{"formula": "α-cristobalite SiO2(101) surface with 4.9 single silanol groups per nm²", "case": "O atom (in C8H21HfO4; bonded to H, C and Hf; donating an H bond to O) of reacted Hf(OEt)4 (turned into C8H21HfO4 (with H from the slab, on O)), θ = 0.61 nm⁻²", "xc": "r2SCAN ΔSCF on r2SCAN+rVV10 geometries", "remark": "its lab check passed, but had no case like this; other products may be lower", "O 1s core ionization energy (relative to the vacuum level of the surface with no adsorbate, calibrated using one experimental peak) [eV]": 538.83, "XPS chemical shift of O 1s from the substrate component [eV]": 0.86, "initial-state contribution to the O 1s core-level shift relative to the substrate peak [eV]": 0.75, "final-state contribution to the O 1s core-level shift relative to the substrate peak [eV]": 0.11}